When the reaction RuCp2* → Ru(cyclo[CCHCHCHCH])(Cp)* + H* on Ru(10-11) is calculated with harmonic transition-state theory on rev-vdW-DF2 (remark: this method missed its lab check on barriers), the log10 of the forward rate constant in s⁻¹ at 200 °C is 10.4, the log10 of the forward rate constant in s⁻¹ at 300 °C is 10.9, the log10 of the forward rate constant in s⁻¹ at 400 °C is 11.2, the log10 of the backward rate constant in site⁻¹ s⁻¹ at 300 °C and unit coverages is -16.1 and the log₁₀ of the surface reaction probability per collision from the gas phase at 300 °C is 0.0.